Task: estimate the PBEsol result for YV<sub>4</sub>Cu<sub>3</sub>O<sub>12</sub> (space group Im-3, #204) (remark: doubtful).
Answer: mean atomic volume 9.5 Å3/atom